Compound; Space group; Case; Method; Result
Al3GaSe6; Cm; +3% biaxial strain in the (001) plane, other dimensions held; DFT-HSE06; "mean distance to the nearest neighbour 2.387 Å; shortest distance from Se to its first shell of neighbours 2.349 Å; longest distance from Se to its first shell of neighbours 2.490 Å"
WTiSn2Se8; C2/m; lattice parameters set to WTiSn2S8 values; DFT-r2SCAN; "mean distance to the nearest neighbour 2.552 Å; mean distance from the Se site to its 3 nearest neighbours 2.607 Å"
Zn2La; Fd-3m; lattice parameters set to Zn2Gd values; DFT-PBEsol; "mean distance to the nearest neighbour 2.851 Å; mean distance from the La site to its 16 nearest neighbours 3.197 Å"
BaCaScNbO6; R3; lattice parameters set to BaSrScNbO6 values; DFT-r2SCAN; "mean distance to the nearest neighbour 2.131 Å; mean distance from the Ca site to its 12 nearest neighbours 2.903 Å"
Y4Ag3Zn; P4/mmm; under biaxial strain of +2% in the (001) plane, other dimensions fixed; DFT-r2SCAN; "mean distance to the nearest neighbour 3.159 Å; shortest distance from Y to its first shell of neighbours 3.135 Å; longest distance from Y to its first shell of neighbours 3.680 Å"
SrHfO3 (strontium hafnate); I4/mcm; lattice parameters set to SrTiO3 values; DFT-PBEsol; "mean distance to the nearest neighbour 2.070 Å; mean distance from the Hf site to its 6 nearest neighbours 1.988 Å"
RbYO2; R-3m; +2.25% shear strain between [11-20] and [1-100]; DFT-PBEsol; "mean distance to the nearest neighbour 2.432 Å; shortest distance from O to its first shell of neighbours 2.286 Å; longest distance from O to its first shell of neighbours 2.313 Å"
Bi2Te3O10; C2/c; -2.25% biaxial strain in the (001) plane, other dimensions held; DFT-r2SCAN; "mean distance to the nearest neighbour 1.907 Å; shortest distance from Bi to its first shell of neighbours 2.204 Å; longest distance from Bi to its first shell of neighbours 2.530 Å"